formula	space group	functional	avg. Bader charge (N) [e]	avg. Bader charge (H) [e]	avg. Bader charge (Mg) [e]	avg. Bader charge (Br) [e]
NH4MgBr3	P63	r2SCAN+rVV10	-1.15	0.49	1.71	-0.84